| Compound | Space group | Method | Result |
|---|---|---|---|
| CsTmSiS4 | P212121, no. 19 | r2SCAN+rVV10 | hole effective mass along the b axis 1.1 m_e; hole effective mass along [100] 2.6 m_e |
| Ti2RhN | R-3m, no. 166 | r2SCAN | R at λ = 450 nm 53 %; R at λ = 550 nm 55 %; R at λ = 633 nm 57 %; R at λ = 650 nm 58 % |
| Zr5ZnSb3 | P63/mcm, no. 193 | r2SCAN | perceptual lightness L* 76; CIELAB a* 1; CIELAB b* 8; chroma (C*ab) 8 |
| C8H8O2S2 | P-1, no. 2 | r2SCAN+rVV10 shifted to the HSE06 gap | long-wavelength refractive index 2.10; optical dielectric constant 4.43; n at 589 nm 2.61; birefringence Δn at long wavelengths 0.916; Δn at 589 nm 1.713; direct absorption onset at α = 1 μm⁻¹ 1.96 eV |